Q: What does transition-state theory on optB88-vdW//r2SCAN+rVV10 (no better than guessing on published processes) give for the initial uptake of (cyclopentadienyl)tris(dimethylamido)hafnium after the inhibitor C6H6 (100 Pa; a layer with a one-molecule gap in each cell wherever it stays) on clean W(110) vs. amorphous SiO2 with 4.1 OH/nm² (10 Pa precursor partial pressure) (remark: r2SCAN+rVV10 missed its lab check on sticking probabilities; first steps on ideal surfaces, not a film's selectivity; one patch of a glass that a learned potential made; the slab has a lower form; this approach missed its lab check on selectivity; uptake on W(110) is rough)?
A: The log10 of the ratio of the uptake rate on W(110) to that on SiO2 at 250 °C is -4.1 and the log10 of the ratio of the uptake rate on W(110) to that on SiO2 at 350 °C is -5.1.